Calculated properties

HSE predicts that neutral antisite silicon on the zinc sublattice (SiZn) (4-fold site) in MgZn3Si2O8 in Imm2, #44 (28-atom host supercell) has a mean outward relaxation of the nearest neighbours around the defect of -0.010 Å and a largest displacement magnitude among host-lattice atoms of 0.296 Å.

r2SCAN+D3(BJ) predicts that a neutral missing sulfur atom (Va_S) (next to 2 Pt and 1 V) in VPtS4 in C2/m, #12 (36-atom host supercell) has a mean outward relaxation of the nearest neighbours around the defect of 0.032 Å and a largest displacement magnitude among host-lattice atoms of 0.226 Å.

r²SCAN gives a neutral Cr vacancy in Sc2MoCr in P4mm (32-atom cell) a mean outward relaxation of the nearest neighbours around the defect of -0.009 Å and a largest displacement magnitude among host-lattice atoms of 0.107 Å.

r²SCAN predicts that a neutral P vacancy (site 2 of 3) in Ga5AlP3Sb3 in Pmm2 (24-atom cell) has a mean outward relaxation of the nearest neighbours around the defect of -0.086 Å and a largest displacement magnitude among host-lattice atoms of 0.830 Å.

r²SCAN gives a neutral missing silicon atom (Va_Si) in Nb2VSi2 in P4/mbm, #127 (30-atom host supercell) a mean outward relaxation of the nearest neighbours around the defect of -0.032 Å and a largest displacement magnitude among host-lattice atoms of 0.158 Å.

r²SCAN gives neutral antisite cobalt on the iron sublattice (CoFe) (site 1 of 3) in Fe14CoPt in Pm-3m, #221 (32-atom host supercell) a mean outward relaxation of the nearest neighbours around the defect of -0.017 Å and a largest displacement magnitude among host-lattice atoms of 0.018 Å.

r²SCAN gives a neutral missing arsenic atom (VAs) (site 2 of 3) in GaAl6P4As3 in R3m, #160 (42-atom host supercell) a mean outward relaxation of the nearest neighbours around the defect of -0.261 Å and a largest displacement magnitude among host-lattice atoms of 0.327 Å.

r²SCAN gives a neutral missing zinc atom (VZn) in BaSr2Zn in C2/m, #12 (32-atom host supercell) a mean outward relaxation of the nearest neighbours around the defect of 0.059 Å and a largest displacement magnitude among host-lattice atoms of 0.086 Å.

r²SCAN predicts that a neutral Al vacancy (13-fold site) in YMn2Al5 in I4/mmm (32-atom cell) has a mean outward relaxation of the nearest neighbours around the defect of 0.016 Å and a largest displacement magnitude among host-lattice atoms of 0.177 Å.

r²SCAN gives a neutral missing molybdenum atom (VMo) in MoSi3C4 in Pmm2, #25 (32-atom host supercell) a mean outward relaxation of the nearest neighbours around the defect of 0.095 Å and a largest displacement magnitude among host-lattice atoms of 0.196 Å.

r²SCAN predicts that a neutral missing platinum atom (VPt) (site 1 of 2) in Pt4Pd5In4 in P-1, #2 (26-atom host supercell) has a mean outward relaxation of the nearest neighbours around the defect of -0.039 Å and a largest displacement magnitude among host-lattice atoms of 0.250 Å.

r²SCAN predicts that a neutral missing zirconium atom (VZr) in Mg2Hf2Zr in I4/mmm, #139 (25-atom host supercell) has a mean outward relaxation of the nearest neighbours around the defect of -0.032 Å and a largest displacement magnitude among host-lattice atoms of 0.116 Å.

r²SCAN gives a neutral Hf vacancy in HfZrPd2Cu2Al2 in P-4m2 (32-atom cell) a mean outward relaxation of the nearest neighbours around the defect of -0.472 Å and a largest displacement magnitude among host-lattice atoms of 1.029 Å.

r²SCAN gives a neutral Cu vacancy in CoCuAl in P3m1 (27-atom cell) a mean outward relaxation of the nearest neighbours around the defect of -0.014 Å and a largest displacement magnitude among host-lattice atoms of 0.031 Å.

r²SCAN predicts that a neutral missing aluminum atom (VAl) in Sr3TiAl2O9 in P-3m1, #164 (45-atom host supercell) has a mean outward relaxation of the nearest neighbours around the defect of 0.165 Å and a largest displacement magnitude among host-lattice atoms of 0.200 Å.

r2SCAN+D3(BJ) gives a neutral missing tantalum atom (VTa) (next to 4 Se and 2 Te) in Ta2Mo2Se7Te in Pm, #6 (24-atom host supercell) a mean outward relaxation of the nearest neighbours around the defect of -0.005 Å and a largest displacement magnitude among host-lattice atoms of 0.297 Å.

r2SCAN+D3(BJ) predicts that neutral antisite selenium on the sulfur sublattice (SeS) (site 5 of 5) in Hf2Ta2S5Se3 in P3m1, #156 (36-atom host supercell) has a mean outward relaxation of the nearest neighbours around the defect of 0.081 Å and a largest displacement magnitude among host-lattice atoms of 0.081 Å.

r²SCAN gives neutral antisite zinc on the platinum sublattice (ZnPt) in SrMgPt2Zn in I-4m2, #119 (25-atom host supercell) a mean outward relaxation of the nearest neighbours around the defect of 0.018 Å and a largest displacement magnitude among host-lattice atoms of 0.057 Å.

r²SCAN predicts that a neutral Ni vacancy (site 2 of 2) in NbNi2 in P63/mmc (36-atom cell) has a mean outward relaxation of the nearest neighbours around the defect of -0.104 Å and a largest displacement magnitude among host-lattice atoms of 0.165 Å.

r²SCAN gives neutral antisite niobium on the iron sublattice (NbFe) in strontium iron niobate in P2_1/c, #14 (40-atom host supercell) (remark: not the ground state) a mean outward relaxation of the nearest neighbours around the defect of -0.034 Å and a largest displacement magnitude among host-lattice atoms of 0.112 Å.

r²SCAN gives a neutral missing tungsten atom (Va_W) (15-fold site) in V9W4 in R-3m, #166 (52-atom host supercell) a mean outward relaxation of the nearest neighbours around the defect of 0.011 Å and a largest displacement magnitude among host-lattice atoms of 0.116 Å.

r²SCAN gives a neutral missing zinc atom (VZn) in Hf4AuZnC2 in P-6m2, #187 (32-atom host supercell) a mean outward relaxation of the nearest neighbours around the defect of -0.009 Å and a largest displacement magnitude among host-lattice atoms of 0.109 Å.

GGA-PBEsol predicts that neutral antisite chromium on the tellurium sublattice (CrTe) in CrNi3Te4 in P-43m, #215 (32-atom host supercell) has a mean outward relaxation of the nearest neighbours around the defect of -0.233 Å and a largest displacement magnitude among host-lattice atoms of 0.293 Å.

HSE gives a neutral missing tantalum atom (Va_Ta) in Ta2VO6 in C2/m, #12 (36-atom host supercell) a mean outward relaxation of the nearest neighbours around the defect of 0.252 Å and a largest displacement magnitude among host-lattice atoms of 0.835 Å.